{"compound": "monoclinic HgZnBa₂O₄", "space_group": "P2₁/m", "system": "SL with (m, n) = (2, 2)", "method": "DFT-HSE06", "absorption edge at α = 10 μm⁻¹ [eV]": 4.543, "reflectance R at λ = 589 nm [%]": 8.948, "refractive index at 589 nm": 1.854, "extinction coefficient k at 589 nm": 0.000, "refractive index at 193 nm": 2.126, "extinction coefficient k at 193 nm": 0.769}
{"compound": "tetragonal CaSrRb₂P₂", "space_group": "P4̄m2", "method": "BEEF-vdW", "orientationally averaged effective hole mass (harmonic average) [mₑ]": 1.165, "G_Hill [GPa]": 9.86, "Hill-averaged Young's modulus [GPa]": 25.59, "c11 [GPa]": 41.97, "c12 [GPa]": 6.02, "c13 [GPa]": 14.52}
{"compound": "hexagonal InB₂", "space_group": "P6/mmm", "method": "DFT-PBEsol", "E_form [eV atom⁻¹]": 0.52}
{"compound": "orthorhombic AgAsSe", "space_group": "Pnma", "method": "DFT-HSE06", "calculated electronic band gap [eV]": 0.00}
{"compound": "cubic PbTi₃", "space_group": "Pm3̄n", "method": "rMS-RPBEl", "near-E_F spin polarization [%]": 11.91, "largest single-site spin moment (m_max) [Bohr magnetons]": 0.452}
{"compound": "monoclinic Bi₄CuFe₃Te₄", "space_group": "Pm", "method": "SevenNet-0 (machine-learned potential)", "remark": "not the ground state; doubtful: it relaxed to a cell whose proportions differ from the given one's by over 8%", "Debye temperature (elastic) [K]": 92.74}
{"compound": "Au2MnRhS4", "space_group": "P2", "system": "1 + 1 superlattice", "method": "DFT-HSE06", "remark": "doubtful: the cell isn't fully relaxed", "density of states within about 0.4 eV of the Fermi energy [states/eV per atom]": 0.156, "near-E_F spin polarization [%]": 99.30, "largest single-site spin moment (m_max) [Bohr magnetons]": 3.899}
{"compound": "tetragonal CuCoF₄", "space_group": "P4̄2₁m", "system": "SL with (m, n) = (2, 2)", "method": "DFT-PBEsol", "density of states within about 0.4 eV of the Fermi energy [states/eV per atom]": 0.747, "near-E_F spin polarization [%]": -89.79, "largest single-site spin moment (m_max) [Bohr magnetons]": 2.811}